Compound	Case	Method	Remark	Ti 2p3/2 chemical shift referenced to the substrate's own Ti 2p3/2 line [eV]
clean TiN(100) slab	surface Ti atom (bonded to 5 N, and to Cl of the adsorbate; level with the adsorbate-free surface's top heavy atom; one of 4 alike) beside intact adsorbed ZrCl4, areal coverage of 0.86 per square nanometer	RPBE ΔSCF on r²SCAN+rVV10 geometries	its lab check passed, but had no case like this	0.07
bare C54-TiSi2(001)	surface Ti atom (bonded to 7 Si, and to C and Co of the adsorbate; 0.1 Å below the adsorbate-free surface's top heavy atom) beside intact adsorbed CoCp(CO)2, coverage 0.64 per nm²	PBEsol ΔSCF on r²SCAN+rVV10 geometries	its lab check passed, but had no case like this; the thin slab distorts; the surface is metastable, as it has a lower form; at best metastable, as a reacted form is lower; a bond of the surface opens	0.50